Calculated properties

Within r²SCAN, an O atom (bonded to 1 In, 1 Ga and 1 Zn; 1.73 Å from the defect) at an O vacancy holding two H (charge +2; as one H on metal and a hydroxyl; the missing O was bonded to 3 In and 1 Ga; nearest metals Ga at 1.8 Å, In at 2.3 Å, In at 2.5 Å, In at 2.5 Å and Ga at 3.6 Å) in amorphous phase of In-Ga-Zn-O with 2:1:2 cation stoichiometry (remark: such values missed their lab check; a learned potential made the glass) is found to have a ¹⁷O quadrupolar coupling constant C_Q of 3.09 MHz and a quadrupolar asymmetry parameter η<sub>Q</sub> of 0.46.
Within r²SCAN, an O atom (bonded to 2 In, 1 Ga and 1 Zn at 1.88 to 2.29 Å) in low-density amorphous InGaZnO<sub>4</sub> (5.24 g/cm³) (pristine structure from quench run 2) (remark: such values missed their lab check; a learned potential made the glass; the sign means little, as η is near 1) is found to have a ¹⁷O quadrupolar coupling constant C_Q of -2.80 MHz and a quadrupolar asymmetry parameter η<sub>Q</sub> of 0.93.